First-principles data

When an O atom (bonded to 1 In, 1 Ga and 2 Zn at 1.87 to 2.30 Å) in amorphous InGaZnO4 (cooled at 270 K/ps) (defect-free, quenched sample 5) is calculated with HSE06 on r²SCAN geometries (remark: such values missed their lab check; a learned potential made the glass), the ¹⁷O QCC (C_Q) is -2.36 MHz.